First-principles data

| Compound | Symmetry | Functional | Result |
|---|---|---|---|
| orthorhombic BaSiO₃ | - | PBEsol | theoretical direct band gap 4.866 eV |
| SnPb₄S₂Te₃ | I4mm | HSE06 | atomic volume 31.3 Å^3/atom |